formula, system, theory, remark, result
gas-phase oxidative addition IrCp(CO) + H2O → IrHCp(OH)(CO), -, r²SCAN-D4//ωB97X-D3(BJ), the same calculation in ωB97M-V missed its lab check on activation energies; strong spin-orbit coupling is left out, activation enthalpy at 298 K relative to the separated reactants on the singlet surface -41.4 kJ mol⁻¹
gaseous SH(NMe2)⁺, "doublet, cation of: (dimethylamido)hydridosulfur", ωB97X-D3(BJ), -, zero-point energy correction 2.513 eV